{"formula": "PtAl", "sg": "#12", "xc": "HISS", "near-Fermi-level density of states (DOS, window half-width ≈ 0.2 eV) [states/eV per atom]": 0.148}
{"formula": "MoPt5", "sg": "P-62m", "xc": "DFT-LDA", "near-Fermi-level density of states (DOS, window half-width ≈ 0.2 eV) [states/eV per atom]": 1.171}
{"formula": "In2CuSn", "sg": "Pm", "xc": "WC", "near-Fermi-level density of states (DOS, window half-width ≈ 0.2 eV) [states/eV per atom]": 0.364, "average Fermi velocity [10⁵ m/s]": 8.883}
{"formula": "Ca2CuAl3", "sg": "R-3m", "xc": "HSE", "near-Fermi-level density of states (DOS, window half-width ≈ 0.2 eV) [states/eV per atom]": 0.394}
{"formula": "BaMgAuGa2", "sg": "#44", "xc": "r²SCAN", "near-Fermi-level density of states (DOS, window half-width ≈ 0.2 eV) [states/eV per atom]": 0.450, "intraband plasma frequency ωp (isotropic average) [eV]": 4.357, "directionally averaged resistivity–mean free path product [10⁻¹⁶ Ω m²]": 17.36}
{"formula": "CaPdAg4", "sg": "#216", "case": "ε_biax = -1% in the (111) plane", "xc": "GGA-PBEsol", "near-Fermi-level density of states (DOS, window half-width ≈ 0.2 eV) [states/eV per atom]": 0.261, "energy difference ΔE with respect to the unstrained lattice [meV atom⁻¹]": 1.920, "mean in-plane normal stress in the tension-positive convention [GPa]": -1.708}
{"formula": "Pt7Ag", "sg": "#225", "case": "at the lattice parameters of Pt7Ni", "xc": "DFT-LDA", "remark": "doubtful", "near-Fermi-level density of states (DOS, window half-width ≈ 0.2 eV) [states/eV per atom]": 1.288}
{"formula": "L12 ZrPt3", "sg": "#221", "xc": "r²SCAN", "near-Fermi-level density of states (DOS, window half-width ≈ 0.2 eV) [states/eV per atom]": 0.158, "average Fermi velocity [10⁵ m/s]": 3.885}